{"compound": "gas-phase reaction Sb(tBu)3 → Sb(tBu)2 + tBu", "method": "a collision-limit estimate on ωB97M-V//PBE0-D3(BJ)", "remark": "not checked against measurements", "log10(k∞,max/s⁻¹) at 200 °C": -0.3, "log10(k∞,max/s⁻¹) at 300 °C": 3.4, "log10(k∞,max/s⁻¹) at 400 °C": 6.0}